DFT results

HSE06 hybrid DFT predicts that C6HfTa2W3 (space group P4/mmm, tetragonal) has a theoretical bandgap energy of 0.00 eV.

DFT-LDA predicts that Al3CaFe2 (space group P4/mmm, tetragonal) (remark: doubtful: it relaxed to a cell whose proportions differ from the given one's by over 8%) has a net magnetization of 0.16 μB/atom.

RPA@r2SCAN predicts that AuPt2Sn (space group P4/mmm, tetragonal) has a formation energy of -0.24 eV per atom.

DFT (PBEsol) predicts that Ba4GeO8Si (space group Pmn21, orthorhombic) (pressure: 8 GPa) (remark: without LO-TO splitting) has a highest-frequency Γ mode without LO–TO splitting of 929 cm⁻¹.